First-principles data

wurtzite AlN (No. 186), complex formed by germanium substituting for aluminum and oxygen substituting for nitrogen (GeAl–ON), charge +1, spin 1/2, about Cs symmetry, nucleus: Ge with 3 N at 1.89 to 1.90 Å, part of the defect and with the most spin / r2SCAN on HSE06 geometries (remark: this charge is never the stable one; the isotropic part lacks core polarization) / isotropic ⁷³Ge hyperfine constant: -562 MHz / b(⁷³Ge) (hyperfine tensor with A∥ = a + 2b): -21.3 MHz
wurtzite GaN, complex formed by germanium substituting for gallium and magnesium substituting for gallium (GeGa–MgGa), charge 0, C1 symmetry, local vibrational mode: the 4th highest of 4, in a phonon gap / r2SCAN (remark: its lab check passed, but had no case like this) / harmonic vibrational frequency: 365 cm-1 / harmonic mode frequency ω (defect Mg as ²⁶Mg instead of ²⁴Mg): 360 cm-1
TaN (No. 187), vacancy-assisted iron migration, substitutional on the N site, paired with V_N / r2SCAN / Bader charge of Fe in the lowest-energy configuration: -1.24 e / μ(Fe) in the lowest-energy state: 0 μB / relaxation volume Ω_rel of the lowest-energy state: 9.7 Å^3 / shortest Fe–N interatomic distance in the most stable configuration: 2.09 Å / shortest Fe–Ta interatomic distance in the most stable configuration: 2.20 Å
Nb substituting for one Ir atom 4.6 Å beneath the stepped Ir(211) surface / RPBE on rescaled rev-vdW-DF2 geometries (remark: the same calculation in rev-vdW-DF2 missed its lab check on pure metals) / substitution energy of Nb for Ir relative to bulk Nb and bulk Ir: -1.80 eV
planar-constrained hexagonal h-AlN with 16.7% of the cations replaced by Ga and 16.7% by Lu, stress-free, Al32Ga8Lu8N48 SQS supercell, one configuration / PBEsol (remark: the same calculation in HSE06 missed its lab check) / calculated band gap Eg (counting any defect levels): 2.10 eV
amorphous HfO2 with a surface OH density of 6.7 nm⁻², band of the O-H stretch of OH bonded to two Hf (the higher in wavenumber of 2 such; one mode per cell) at the reacting site before the step O-H* + O-HfCl3* → (O)2HfCl2* + HCl (earlier: HfCl4 binds at O-H and loses Cl as HCl), simulation cell of 1.2 nm² / PBEsol (remark: one small patch, and a learned potential made the glass) / ⟨d⟩ of the stretching bonds: 0.972 Å
CH3CH(CH2)NCHCNC(CH3)CH3* → CH3CH(CH)NCHCNC(CH3)CH3* + H* on Co/Si-terminated CoSi2(110) / rev-vdW-DF2 (remark: not checked against measurements) / reaction energy E_rxn, non-interacting separate adsorbates: 0.11 eV
a shorted capacitor of polar (Pca21) HfO2 (111) between Ru(0001) electrodes, 8 cation planes thick, hcp Ru strained to fit the film, abrupt single-domain model, polarization counted from cubic fluorite, planes counted from the interface that the polarization points away from / r2SCAN+rVV10 (remark: not checked against measurements) / layer-resolved density of states at EF for cation layer 7: 0.0062 per eV per cation / layer-resolved density of states at EF for cation layer 8: 0.13 per eV per cation
IrSi (Pnma), Ni on Ir's site, rich limits set by the pure elements or spontaneous vacancies, ignoring other compounds / optB86b-vdW on r2SCAN geometries (remark: not checked against measurements) / dissolution energy of Ni from bulk Ni (Ir-rich): 0.01 eV / dissolution energy of Ni from bulk Ni (Si-rich): -1.28 eV
diffusion of the pair of substitutional Ge and a vacancy on Si sites in bulk C11b WSi2 / r2SCAN (remark: not checked against measurements) / E_mig: 0.82 eV
amorphous Al2O3 at zero adsorbate coverage, ligand transfer O* + COF2 → O-COF* + F*, which hands F to a top Al atom (originally bonded to 3 O), cell area 1.11 nm² / RPBE//r2SCAN+rVV10 (remark: not checked against measurements; a higher saddle may lie on the way; one patch of a glass that a learned potential made; the saddle covers only a later part of the step; the saddle covers only part of the step) / reverse activation energy: 1.13 eV
amorphous InGaZnO4 (cooled at 3 K/ps), O atom (bonded to 2 In, 1 Ga and 1 Zn; 3.57 Å from the defect) at interstitial H (charge +1; as a hydroxyl; nearest metals Ga at 2.4 Å, Zn at 2.5 Å, In at 2.6 Å, In at 3.1 Å and Zn at 3.1 Å) / r2SCAN (remark: not checked against measurements; a learned potential made the glass; without the cell's charged background, about 0.2 eV higher per unit of positive charge; with the core hole its sign may differ) / initial-state O 1s core-level binding energy shift relative to the O average in the defect-free film: 0.28 eV / initial-state chemical shift of the O 1s XPS binding energy from the same atom's defect-free value: 0.12 eV
α-cristobalite SiO2(101) with 4.9 single silanols per nm², C atom (in C3H9O4Si; bonded to 3 H and O; one of 2 alike) of the adsorbed product of the step O-SiMe2(OMe)* + O3 → O-SiMe(OMe)(OOOMe)* (earlier: SiMe2(OMe)2 binds at O-H and loses OMe as MeOH), coverage 0.61 per nm² / HSE06 ΔSCF on r2SCAN+rVV10 geometries (remark: not checked against measurements; the product may have lower forms) / core-level C 1s binding-energy shift (relative to C bonded to 3 H and O in gaseous SiMe2(OMe)2): 0.09 eV
splitting of surface-bound AlH3(N(CH3)3) into surface-bound AlH3 and N(CH3)3 fragments on the Al-terminated (10-11) face of Ni2Al3 / r2SCAN+rVV10//rev-vdW-DF2 (remark: this method puts whole depositions too far uphill) / reaction energy E_rxn, non-interacting separate adsorbates: 0.12 eV
SiFN(CH3)2* → SiN(CH3)2* + F* on the Si/Ti-terminated C54-TiSi2(131) surface (lattice parameters a < b < c) / optB88-vdW//rev-vdW-DF2 (remark: the same calculation in rev-vdW-DF2 missed its lab check) / ETS − EIS, with the adsorbed reactant as initial state: 0.11 eV
planar-constrained hexagonal h-AlN with 16.7% of the cations replaced by Zn and 16.7% by Ge, stress-free, Al32Zn8Ge8N48 SQS supercell, one configuration / LDA (remark: not checked against measurements) / total energy relative to the wurtzite structure: 303.6 meV per formula unit
gaseous Mo(NtBu)2F2, name: bis(tert-butylimido)difluoromolybdenum / binary-encounter-Bethe (BEB) theory on G0W0 levels//ωB97X-D3(BJ) (remark: not checked against measurements) / maximum total electron ionization cross section σ_max: 33.6 Å² / electron energy at the ionization cross section maximum: 80 eV
bixbyite In2O3, boron substituting for indium (BIn), In site (C2), +2 charge, off-site B relaxation, phonon–carrier scattering neglected, defect density 1e20 cm⁻³, 300 K, RTA / HSE06 (partly with r2SCAN force constants) + T-matrix and Boltzmann transport (remark: the same calculation in r2SCAN missed its lab check on dopants that give free carriers; the defect's scattering is probably a little low) / phonon frequency at 50% cumulative lattice thermal conductivity: 1.2 THz / MFP at the 50% point of the phonon thermal conductivity accumulation function: 180 nm
gaseous W(CO)4(NMe3), name: tetracarbonyl(trimethylamine)tungsten / binary-encounter-Bethe (BEB) theory on G0W0 levels//ωB97X-D3(BJ) (remark: not checked against measurements) / σ_ion (total, electron impact, 50 eV): 28.3 Å² / σ_ion (total, electron impact, 70 eV): 30.4 Å² / σ_ion (total, electron impact, 100 eV): 30.0 Å² / σ_ion (total, electron impact, 200 eV): 24.5 Å² / σ_ion (total, electron impact, 500 eV): 14.7 Å² / σ_ion (total, electron impact, 1000 eV): 9.01 Å²
ZrN (No. 225), one excess Sb atom, on a N site, having kicked out the N atom / r2SCAN / net Bader charge of antimony: -1.40 e / magnetic moment on the Sb atom: 0 μB / defect relaxation volume: 37.5 Å^3 / shortest antimony-zirconium distance: 2.57 Å / shortest antimony-nitrogen distance: 3.24 Å
transformation of CH3COOH + SiF(OSiH3)3 into SiF(OSiH3)2(OC(O)(CH3)) + SiH3(OH) with H2O as the solvent, undissociated species, c = 1 mol/L, pure H2O as implicit solvent only / ωB97M-V/SMD//B3LYP-D4 (remark: checked against only a few measurements) / free energy of reaction ΔGr (T = 25 °C): 29.3 kJ mol⁻¹ / ΔE_elec of reaction: 24.4 kJ mol⁻¹
tetragonal SrTiO3, copper substituting for titanium (CuTi), total magnetic moment 2 μB for q = -1 and 1 μB for q = -2 / HISS (remark: the carrier changes its orbital on the way; depends on the cell's size; may include a distortion of the host itself; from an extrapolated curve; such barriers missed their lab check, and real ones can be far lower) / classical barrier to electron trapping by the defect in charge state -1, from configuration-coordinate curves: 0.52 eV
gas-phase ligand exchange Al(CH3CH(CH3)O)(CH3)2 + SiCl(CH3)3 → Al(CH3CH(CH3)O)(CH3)Cl + Si(CH3)4 / r2SCAN-D4//ωB97X-D3(BJ) (remark: not checked against measurements) / ΔH‡ (298 K, singlet path, vs. separated reactants): 78.7 kJ mol⁻¹
interstitial Si atom in the vicinity of the SiO2/Si3N4 interface, 1.8 Å into the amorphous SiO2 from interface 1, bonded to 1 N + 2 O + 1 Si at charge +2, bonded to 2 O + 2 Si at charge 0 / r2SCAN (remark: one site in one model; shallow levels aren't counted; includes a wider rearrangement of the stack; the defect moves or rebonds away from this site) / preferred charge state for a Fermi level at the valence band top of amorphous Si3N4: 2 e / equilibrium defect charge in the n-type limit, EF = EC of amorphous Si3N4: 0.00 e
Os (P63/mmc), free-standing 0.65 nm thick (0001) film, 3 atomic layers, with 7.7 F atoms/nm² adsorbed in an ordered layer on the top face, 300 K, current along [1-100] / RPBE on rescaled r2SCAN geometries (remark: not checked against measurements) / conductance per unit width in the ballistic limit: 9.34 G₀/nm / area-specific ballistic conductance G_bal/A: 1.11 ×10¹⁵ S/m² / ballistic G/A as a fraction of the bulk value: 0.991 / conductivity normalised by its bulk value at the same constant τ: 0.888 / ballistic conductance relative to the clean film along the same crystal direction: 0.769
the reaction CH3NCH2CH(CH3)O* → CH3CHCH2NCH3* + O* on Al/Cu-terminated θ-CuAl2(101) / RPBE//rev-vdW-DF2 / ETS − EIS, with the adsorbed reactant as initial state: 1.14 eV
beta-Si3N4 (No. 176), complex formed by a silicon vacancy and a hydrogen interstitial defect (V_Si–H_i), total magnetic moment 1 μB for q = -2 and 0 μB for q = -3 / HSE06 (remark: one charge is never the lowest (negative U)) / mass-weighted atomic displacement between the relaxed -2 and -3 charge states: 1.30 amu^½ Å / maximum atomic displacement between charge states -2 and -3: 0.14 Å
SiO2 on Si(001), Si dangling bond (backed by three Si, a centre of the Pb family) near the interface, 0.9 Å into the Si from interface 1, total charge 0, reaction: Si-H + H′2 → Si-H′ + HH′ / r2SCAN+rVV10 (remark: one path at one site in one model; the same calculation in HSE06 missed its lab check) / Ea (forward): 2.64 eV / reverse activation energy: 2.49 eV / reaction energy: 0.15 eV
amorphous gallium zinc oxide with an atomic Ga:Zn ratio of 1:5, Ga atom (with a share of the trapped electrons; neighbours O at 1.86, 1.90 and 1.92 Å; nearest metal Ga at 2.55 Å; 1.46 Å from the defect) at an O vacancy (charge 0; the missing O was bonded to 2 Ga and 1 Zn; nearest metals Ga at 1.5 Å, Ga at 1.5 Å, Zn at 2.1 Å, Zn at 3.0 Å and Zn at 3.4 Å) / LAK on r2SCAN geometries (remark: such values missed their lab check; a learned potential made the glass; the sign means little, as η is near 1) / C_Q(⁷¹Ga): -17.7 MHz / quadrupole asymmetry parameter η: 0.93
gaseous Au(C2H4), name: (ethylene)gold / G0W0@ωB97X-D3(BJ)//ωB97X-D3(BJ) (remark: not checked against measurements) / binding energy of occupied level 13 counted down from the HOMO, degenerate levels counted once: 25.4 eV
Co(CO)2 adsorbed on Al/Co-terminated CoAl(110) precovered with 5.5 AlCl per nm², 0.91 nm² cell / rev-vdW-DF2 (remark: this method missed its lab check on clean surfaces; the layer rearranges into a higher form than its reference, and a lower one may exist) / formation energy referenced to solid Co and gas-phase CH4, H2O and H2: 2.01 eV
gas-phase oxidative addition Mo(EtCp)2 + NH3 → MoH(EtCp)2(NH2) / PW6B95-D3(BJ)//ωB97X-D3(BJ) (remark: the same calculation in ωB97M-V missed its lab check on activation energies) / ΔH‡ (298 K, singlet path, vs. separated reactants): 59.2 kJ mol⁻¹